Calculated properties

formula; symmetry; system; functional; remark; substitution energy E_sub [eV]
ZrTiMoSi₆ (zirconium titanium molybdenum silicide); P2, No. 3; point defect Na(Zr), 1/4 substitution; DFT-PBEsol; -; 4.20
ordered AlAs₀.₅Sb₀.₅; P2, No. 3; point defect Ga(Al) (site 2 of 2), 1/12 substitution; PBEsol+D3; doubtful: it includes the strain energy of another functional's geometry; 0.11